Calculated properties

formula & space group & case & functional & remark & result \\
\hline
GaAs & F-43m & Bi on As's site at the coherent twin boundary on (111), a rotation twin, charge 0, relative to its site in the bulk & PBEsol on rescaled r2SCAN geometries (VASP) & not checked against measurements & segregation energy in a hexagonally stacked layer 1.2 Å from the fault centre towards the cation face -0.025 eV; relative energy of the site in a cubic-stacked layer 2.1 Å from the fault centre towards the anion-terminated face -0.006 eV \\
Ge & Fd-3m & In on Ge's site at the coherent twin boundary on (111), charge 0, with its carrier, as in a heavily doped crystal, relative to its site in the bulk & r2SCAN (VASP) & not checked against measurements & E$_{site}$ at d = 1.2 Å from the fault center (hexagonal layer) -0.043 eV; site energy at 2.1 Å from the fault center (cubic stacking) -0.021 eV; site energy at 4.5 Å from the fault center (cubic stacking) -0.002 eV; site energy at 5.3 Å from the fault center (cubic stacking) -0.002 eV \\
SiC & P6$_3$mc & He occupying an interstitial site at a (5,3)-type triple Shockley fault lying in the (0001) plane, 4H, Zhdanov sequence running toward the Si face, q = 0, with respect to the defect's lowest-energy site in the bulk & HSE06 on r2SCAN geometries (VASP) & not checked against measurements & relative defect energy ΔE at a site neighbouring 4 Si, 0.3 Å from the fault mid-plane on the anion-face side 0.569 eV; E$_{site}$ (2.4 Å from the fault midplane toward the cation face, neighbors: 3 Si + 3 C) -0.003 eV \\